First-principles data

Q: What does r²SCAN+rVV10 give for wurtzite AlN containing 16.7 at.% scandium relative to total cations ((0001)-oriented film at -1% biaxial strain, single Al40Sc8N48 special quasirandom structure, monodomain) (remark: not checked against measurements)?
A: The stiffness matrix element C11 is 366 GPa, the stiffness matrix element C12 is 158 GPa, the stiffness matrix element C13 is 128 GPa, the stiffness matrix element C33 is 313 GPa and the stiffness matrix element C44 is 105 GPa.

Task: estimate the HSE06 on r²SCAN geometries result for an O atom (bonded to 1 In and 2 Ga; 3.95 Å from the defect) at interstitial H (charge +1; as a hydroxyl; nearest metals Ga at 2.4 Å, In at 2.6 Å, Zn at 2.7 Å, Zn at 2.7 Å and Ga at 2.9 Å) in InGaZnO4 quenched into the amorphous state at 3 K ps⁻¹ (remark: such values missed their lab check; a learned potential made the glass).
Answer: ¹⁷O quadrupole coupling constant (C_Q) 6.13 MHz

Q: What does B2GP-PLYP-D3(BJ)//ωB97X-D3(BJ) give for the SiCl(OH)2⁺ + Cl + 2e⁻ channel in electron ionization of gaseous SiCl2(OH)2 (remark: not checked against measurements)?
A: The thermochemical threshold at 0 K is 11.95 eV.

Task: estimate the CCSD(T)//PBE0-D3(BJ) result for the gas-phase reaction Ti(NMe2)4 + H2O → Ti(NMe2)3(OH) + HNMe2 (remark: not checked against measurements; the barrier from the reactants' complex may be much higher).
Answer: single-step enthalpy of the transition state relative to separated reactants at 298 K 1.0 kJ/mol

Task: estimate the r²SCAN+rVV10 result for the removal of one surface atom as ZrF4(g) on reconstructed, F-bearing fluorinated monoclinic ZrO2(-111) after substitution of F for O (1.5 O sites per nm², 2 F per site) (1.33 nm² surface cell) (remark: not checked against measurements; a rebuilt layer, which a real surface needn't reach; an upper bound).
Answer: ΔE_removal at the most favorable site found, with any ligands drawn from the surface 2.72 eV

Q: What does harmonic transition-state theory on optB88-vdW//rev-vdW-DF2 give for the reaction SiHCl3* → SiHCl2* + Cl* on Si-terminated C49-TiSi2(021) (axes a < c < b) (remark: the same calculation in rev-vdW-DF2 missed its lab check on barriers; a lower path, on which other bonds change too, may exist; the saddle is mainly another motion than the bond's breaking; further bonds break past the saddle)?
A: The log10 k_fwd (s⁻¹) at 200 °C is 6.8, the log10 k_fwd (s⁻¹) at 300 °C is 7.7, the log10 k_fwd (s⁻¹) at 400 °C is 8.4, the log10(k_rev/s⁻¹) at 300 °C, per site at unit coverages is -1.4 and the log10 of the reactive sticking probability at 300 °C is -4.7.

Task: estimate the transition-state theory on HSE06-D3(BJ)//r²SCAN+rVV10 result for the reaction O-H* + MoOCl4 → O-MoOCl3* + HCl at a full inhibitor layer of ethanol (bound by EtOH + OH* → C2H5O* + H2O; 5.4 per nm²) on a-Al2O3 slab with 7.2 surface OH per nm² (surface cell area 1.11 nm², p = 10 Pa) (remark: not checked against measurements; an unconfirmed saddle; one patch of a glass that a learned potential made; the slab has a lower form; with estimated vibrations).
Answer: decadic logarithm of the rate coefficient in s⁻¹ for reaction out of the adsorbed state at 400 °C 10.1

Task: estimate the HISS result for Cl interstitial in 4:2:3 (In:Ga:Zn) amorphous In-Ga-Zn oxide (at a site where it rests at charge -1 as a chloride ion, with Cl bonded to Zn at 2.61 Å, In at 2.61 Å, In at 2.87 Å, In at 2.90 Å, Fermi level at the conduction band minimum, against ½Cl2) (remark: a learned potential made the glass; not checked against measurements; one site in one model).
Answer: formation energy in charge state -1 -0.96 eV

Q: What does GGA-PBEsol give for an yttrium dopant on an indium site (Y_In) in In1 P1 (charge-neutral)?
A: The d(Y–P) for the 4 closest P atoms is 2.67 Å and the longitudinal force constant Φ_L(Y–P) for the 4 P atoms nearest to Y is 6.3 eV/Å².

Q: What does CCSD(T)//PBE0-D3(BJ) give for the gas-phase reaction SiHBr3 → SiHBr2 + Br (remark: not checked against measurements)?
A: The enthalpy of reaction at 298 K is 377.4 kJ/mol.

Task: estimate the rev-vdW-DF2 result for delta-MoN (space group P63mc).
Answer: ΔE(P63/mmc − this structure) 0.012 eV atom⁻¹

Task: estimate the DD-PBE0 on HSE06 geometries result for a nitrogen dopant on an oxygen site (N_O) in tetragonal Hf1 O4 Si1 (space group I41/amd) (charge +3, spin 1, about C1 symmetry, nucleus: O with 1 Si at 1.63 Å and 2 Hf at 2.10 to 2.34 Å, 2.69 Å from the atom with the most spin) (remark: this charge is never the stable one; a lower, rearranged state exists).
Answer: isotropic hyperfine parameter a for ¹⁷O -4.73 MHz, uniaxial hyperfine constant b of the oxygen-17 nucleus (A∥ = a + 2b) -2.33 MHz, quadrupolar coupling constant χ of oxygen-17 -3.03 MHz and N↑ − N↓ in the atom's Voronoi cell 0.025 electrons

Task: estimate the transition-state theory on rev-vdW-DF2//r²SCAN+rVV10 result for the reaction [C2H3O2]* + Hf(NMe2)4 → NMe2* + [C2H3O2]Hf(NMe2)3* (Hf(NMe2)4 = tetrakis(dimethylamido)hafnium) at a full inhibitor layer of acetic acid (bound by AcOH → C2H3O2* + ½ H2; 6.7 per nm²), less one molecule per cell, on bare Cu(111) (1.48 nm² cell, gas at 10 Pa) (remark: not checked against measurements; from a constrained structure, not a true saddle; the product can fall back, so it assumes a further step that takes 1 s; the top may be a constrained point on the way into the layer; with estimated vibrations).
Answer: log10(net TOF / s⁻¹) at 150 °C, without competing reactions -13.3, log10(net TOF / s⁻¹) at 250 °C, without competing reactions -14.3 and log10(net TOF / s⁻¹) at 350 °C, without competing reactions -15.0

Q: What does ωB97X-D3(BJ) give for the reactant complex of the gas-phase protolysis WH2Cp2 + HCl → WHCp2Cl + H2 (S = 0)?
A: The W–H separation for the bond that undergoes scission in the reaction is 1.71 Å, the W-H Mayer bond order (bond broken by the reaction) is 0.85, the H–Cl separation for the bond that undergoes scission in the reaction is 1.32 Å, the H-Cl Mayer bond order (bond broken by the reaction) is 0.86, the W–Cl distance (bond formed in the reaction) is 3.94 Å and the Mayer bond order (MBO) of the W–Cl bond created during the reaction is 0.05.

Task: estimate the transition-state theory on optB88-vdW//r²SCAN+rVV10 result for MoCl5 adsorbed on a full inhibitor layer of 1,3-dimethylimidazol-2-ylidene (bound by IMe → C5H7N2* + ½ H2; 2.6 per nm²), less one molecule per cell, on clean (110) facet of Mo (1.54 nm² supercell) (remark: not checked against measurements; with estimated vibrations).
Answer: Arrhenius parameter E_a of molecular desorption at 400 °C 5.01 eV, base-10 logarithm of the rate constant for desorption of the intact molecule in s⁻¹ at 250 °C -30.3, base-10 logarithm of the rate constant for desorption of the intact molecule in s⁻¹ at 400 °C -19.5 and base-10 logarithm of the rate constant for desorption of the intact molecule in s⁻¹ at 550 °C -12.7

Q: What does rev-vdW-DF2 give for CCC on Rh(111)?
A: The sum of net atomic Bader charges over the adsorbate is -0.75 e, the ΔWF on adsorption, 1.01 nm² per adsorbate is 0.03 eV and the largest harmonic frequency of the adsorbed species is 1392 cm⁻¹.